Computed values

Q: What does CCSD(T)//ωB97X-D3(BJ) give for the gas-phase dissociation BH2(CO) → BH(CO) + H (remark: not checked against measurements)?
A: The 0 K bond dissociation energy is 3.89 eV.

Q: What does r2SCAN give for an O atom (bonded to 1 In, 1 Ga and 1 Zn at 1.84 to 2.07 Å) (the lower in coupling of 2 such) in amorphous phase of In-Ga-Zn-O with 1:4:1 cation stoichiometry (defect-free, quenched sample 1) (remark: such values missed their lab check; a learned potential made the glass)?
A: The ¹⁷O C_Q is 3.16 MHz and the EFG tensor asymmetry is 0.70.

Q: What does HSE06 give for a W vacancy in a stack of amorphous HfO2 between W(110) electrodes with 6.2 more O per nm² (in the electrode's outer plane at interface 1, at a site bonded to 2 O + 6 W, 8.8×10¹³ per cm²) (remark: one site in one model; includes a wider rearrangement of the stack; only its sign was checked against measurements)?
A: The change in n-type Schottky barrier height, ΔSBH_n (positive with rising EWF) is -0.08 eV.

Q: What does B2GP-PLYP-D3(BJ)//ωB97X-D3(BJ) give for the gas-phase electron-impact dissociative ionization e + Mo(CO)2(PH3) → Mo(CO)2⁺ + PH3 + 2e (remark: not checked against measurements)?
A: The thermochemical threshold at 0 K is 9.31 eV.

Task: estimate the r2SCAN+rVV10 result for the ZrN(100)-supported Pt_2 cluster (bare support) (lowest heaped or upright form) (remark: the program warned about an electronic state).
Answer: minimum Pt-Pt interatomic distance in the cluster 2.34 Å, shortest distance to a surface N atom 2.05 Å, Σq_Bader over the cluster atoms -1.18 e, sum of the Hirshfeld spin moments of the cluster atoms 0.0 Bohr magnetons and adhesion energy of the cluster to the support, without cluster relaxation energy (positive = attractive) 5.98 eV

Q: What does RPBE on r2SCAN geometries give for the recoil ejection of SiF3 from the surface of bare p(2×2) buckled-dimer (100) surface of silicon modified by adding 6.8 HF per square nanometer (kick along the outward normal to the group SiF3 as a whole, which has 1 Si-Si bond to the surface and whose Si lies 1.17 Å below the highest atom, 1.18 nm² cell at 0 K) (remark: the same calculation in r2SCAN missed its lab check on differences between elements' cohesive energies)?
A: The energy cost of removing a neutral SiF3 group with both fragment and surface held rigid is 2.79 eV.

Task: estimate the ωB97M-V/SMD//B3LYP-D4 result for the attack of an F⁻ ion on GeH(GeH3)F–H (a cluster mimicking germanium) with Ge–H bond cleavage under aqueous conditions (3 further explicit waters, etchant at 1 mol/L, associative path) (remark: this method missed its lab check; a lower path may exist; ωB97M-V's barriers for Ge and SiGe are far above those from measured etch rates).
Answer: gas-phase electronic term ΔE‡_gas of the Gibbs energy of activation at 25 °C 49.5 kJ/mol, continuum solvation correction ΔΔG_solv to the free-energy barrier at 25 °C 54.0 kJ/mol, zero-point correction to the Gibbs free energy barrier at 25 °C 0.9 kJ/mol, thermal enthalpy part of the Gibbs energy barrier at 25 °C -2.8 kJ/mol and -TΔS term in the Gibbs free energy barrier at 25 °C 61.5 kJ/mol

Q: What does HSE06 on r2SCAN geometries give for an In atom (bonded to 5 O; to 6 O without the defect; 2.29 Å from the defect) at an O vacancy (charge +2; the missing O was bonded to 3 In and 1 Zn; nearest metals In at 2.1 Å, Zn at 2.1 Å, In at 2.3 Å, In at 2.7 Å and In at 3.3 Å) in amorphous phase of In-Ga-Zn-O with 2:1:2 cation stoichiometry (remark: such values missed their lab check, which had only other elements; a learned potential made the glass; the sign means little, as η is near 1)?
A: The ¹¹⁵In NQCC (C_Q) is 129 MHz.